Computed values

When MoO2Cl2 adsorbed on a full inhibitor layer of (dimethylamino)trimethylsilane (bound by SiMe3(NMe2) + H* → SiC3H9* + C2H7N; 3.4 per nm²), less one molecule per cell, on OH/H-terminated Si(100)-(2×1) (one of each per dimer, all OH on the same side of the dimer row) (in-plane cell area 1.18 nm², pressure of the gas 10 Pa) is calculated with transition-state theory on rev-vdW-DF2//r2SCAN+rVV10 (remark: not checked against measurements; with estimated vibrations), the log10(equilibrium coverage) of the molecularly adsorbed species at 400 °C, as a fraction of sites and with reactions neglected is -9.1.
We ran transition-state theory on ωB97M-V//r2SCAN+rVV10 on bis(tert-butylimido)bis(dimethylamido)molybdenum adsorbed on a full inhibitor layer of (dimethylamino)trimethylsilane (bound by SiMe3(NMe2) + H* → SiC3H9* + C2H7N; 2.8 per nm²) on OH-terminated amorphous SiO₂ (4.1 OH nm⁻²) (in-plane cell area 1.45 nm², pressure of the gas 10 Pa) (remark: not checked against measurements; one patch of a glass that a learned potential made; the slab has a lower form; with estimated vibrations) and found that its log10(equilibrium coverage) of the molecularly adsorbed species at 250 °C, as a fraction of sites and with reactions neglected is -8.7.
We ran transition-state theory on optB88-vdW//r2SCAN+rVV10 on (cyclopentadienyl)tris(dimethylamido)hafnium adsorbed on a full inhibitor layer of 2,2,6,6-tetramethyl-3,5-heptanedione (enol) (bound by Hthd → C11H19O2* + ½ H2; 1.3 per nm²), less one molecule per cell, on bare W(110) surface (in-plane cell area 1.48 nm², pressure of the gas 10 Pa) (remark: not checked against measurements; with estimated vibrations) and found that its log10(equilibrium coverage) of the molecularly adsorbed species at 250 °C, as a fraction of sites and with reactions neglected is 0.0.
When dimethylbis(methylcyclopentadienyl)hafnium adsorbed on a full inhibitor layer of acetylacetone (enol) (bound by Hacac + NH2* → C5H7O2* + NH3; 3.4 per nm²) on amorphous Si₃N₄ with surface densities of 4.3 NH₂ and 4.3 NH per nm² (in-plane cell area 1.16 nm², pressure of the gas 10 Pa) is calculated with transition-state theory on r2SCAN+rVV10 (remark: not checked against measurements; one patch of a glass that a learned potential made; the slab has a lower form; with estimated vibrations), the log10(equilibrium coverage) of the molecularly adsorbed species at 250 °C, as a fraction of sites and with reactions neglected is -8.0.
We ran transition-state theory on rev-vdW-DF2//r2SCAN+rVV10 on pentanenitrile adsorbed on bare Mo(110) surface (in-plane cell area 1.12 nm², pressure of the gas 10 Pa) (remark: this method missed its lab check on desorption) and found that its log10(equilibrium coverage) of the molecularly adsorbed species at 250 °C, as a fraction of sites and with reactions neglected is 0.0.
When pentakis(dimethylamido)tantalum adsorbed on a full inhibitor layer of acetylacetone (enol) (bound by Hacac → C5H7O2* + ½ H2; 2.5 per nm²), less one molecule per cell, on bare Ru(0001) surface (in-plane cell area 1.57 nm², pressure of the gas 10 Pa) is calculated with transition-state theory on r2SCAN+rVV10 (remark: not checked against measurements; with estimated vibrations), the log10(equilibrium coverage) of the molecularly adsorbed species at 250 °C, as a fraction of sites and with reactions neglected is -5.4.
We ran transition-state theory on rev-vdW-DF2//r2SCAN+rVV10 on (1-ethyl-1,4-cyclohexadiene)(ethylbenzene)ruthenium adsorbed on OH-terminated amorphous Al₂O₃ (7.2 OH nm⁻²) (in-plane cell area 1.11 nm², pressure of the gas 10 Pa) (remark: not checked against measurements; one patch of a glass that a learned potential made; the slab has a lower form) and found that its log10(equilibrium coverage) of the molecularly adsorbed species at 250 °C, as a fraction of sites and with reactions neglected is -5.5.
We ran transition-state theory on r2SCAN+rVV10 on HfCl4 adsorbed on a full inhibitor layer of bis(dimethylamino)dimethylsilane (bound by SiMe2(NMe2)2 + H* → SiC4H12N* + C2H7N; 1.7 per nm²) on OH-terminated amorphous HfO₂ (6.7 OH nm⁻²) (in-plane cell area 1.19 nm², pressure of the gas 10 Pa) (remark: not checked against measurements; one patch of a glass that a learned potential made; with estimated vibrations) and found that its log10(equilibrium coverage) of the molecularly adsorbed species at 250 °C, as a fraction of sites and with reactions neglected is 0.0.
When acetic acid adsorbed on TiN(100) (clean surface) (in-plane cell area 1.16 nm², pressure of the gas 10 Pa) is calculated with transition-state theory on rev-vdW-DF2//r2SCAN+rVV10 (remark: not checked against measurements; its electronic state is in doubt), the log10(equilibrium coverage) of the molecularly adsorbed species at 250 °C, as a fraction of sites and with reactions neglected is -3.1.
We ran transition-state theory on r2SCAN+rVV10 on tetrakis(dimethylamido)hafnium adsorbed on a full inhibitor layer of 1,3-dimethylimidazol-2-ylidene (bound by IMe → C5H7N2* + ½ H2; 3.4 per nm²) on bare Cu(111) surface (in-plane cell area 1.48 nm², pressure of the gas 10 Pa) (remark: not checked against measurements; with estimated vibrations) and found that its log10(equilibrium coverage) of the molecularly adsorbed species at 250 °C, as a fraction of sites and with reactions neglected is -8.7.